{"compound": "Pd8AlGe2", "space_group": "Immm", "method": "r2SCAN", "Pd 4d PDOS per atom integrated over occupied states": 9.3, "Pd 4d-band center vs. EF (occupied states) [eV]": -3.06, "Al 3p PDOS per atom integrated over occupied states": 1.9, "Al 3p-band center vs. EF (occupied states) [eV]": -3.98, "Ge 4s PDOS per atom integrated over occupied states": 1.4, "Ge 4s-band center vs. EF (occupied states) [eV]": -9.32}
{"compound": "Pd7Au3Zn2", "space_group": "Fmmm", "method": "r2SCAN", "Pd 4d PDOS per atom integrated over occupied states": 9.4, "Pd 4d-band center vs. EF (occupied states) [eV]": -2.31, "Au 5d PDOS per atom integrated over occupied states": 9.7, "Au 5d-band center vs. EF (occupied states) [eV]": -4.22, "Zn 3d PDOS per atom integrated over occupied states": 10, "Zn 3d-band center vs. EF (occupied states) [eV]": -7.08}
{"compound": "Na2Mn3O7", "space_group": "P-1", "method": "r²SCAN+U", "Mn 3d PDOS per atom integrated over occupied states": 4.8, "occupied Mn 3d band centre relative to the VBM [eV]": -4.01, "O 2p PDOS per atom integrated over occupied states": 5.0, "occupied O 2p band centre relative to the VBM [eV]": -2.94}
{"compound": "WMo8", "space_group": "I4/mmm", "method": "r2SCAN", "W 5d PDOS per atom integrated over occupied states": 4.8, "W 5d-band center vs. EF (occupied states) [eV]": -3.11, "Mo 4d PDOS per atom integrated over occupied states": 5.1, "Mo 4d-band center vs. EF (occupied states) [eV]": -3.00}
{"compound": "Pd12InGa3", "space_group": "P4/mmm", "method": "r2SCAN", "Ga 4s PDOS per atom integrated over occupied states": 1.2, "Ga 4s-band center vs. EF (occupied states) [eV]": -6.48, "Ga 4p PDOS per atom integrated over occupied states": 1.9, "Ga 4p-band center vs. EF (occupied states) [eV]": -3.83}
{"compound": "Li2Cu3(SeO3)2(SeO4)2", "space_group": "C2/c", "method": "r²SCAN+U", "Cu 3d PDOS per atom integrated over occupied states": 9.2, "occupied Cu 3d band centre relative to the VBM [eV]": -2.95, "Se 4p PDOS per atom integrated over occupied states": 1.8, "occupied Se 4p band centre relative to the VBM [eV]": -5.02, "O 2p PDOS per atom integrated over occupied states": 4.9, "occupied O 2p band centre relative to the VBM [eV]": -2.60}
{"compound": "zinc orthoarsenate", "space_group": "P2_1/c", "method": "r2SCAN", "Zn 3d PDOS per atom integrated over occupied states": 9.9, "occupied Zn 3d band centre relative to the VBM [eV]": -3.99, "As 4s PDOS per atom integrated over occupied states": 0.5, "occupied As 4s band centre relative to the VBM [eV]": -8.82, "As 4p PDOS per atom integrated over occupied states": 1.2, "occupied As 4p band centre relative to the VBM [eV]": -4.86}
{"compound": "Sc2Zn6Sn3", "space_group": "P-62m", "method": "r2SCAN", "Sn 5p PDOS per atom integrated over occupied states": 3.8, "Sn 5p-band center vs. EF (occupied states) [eV]": -3.30}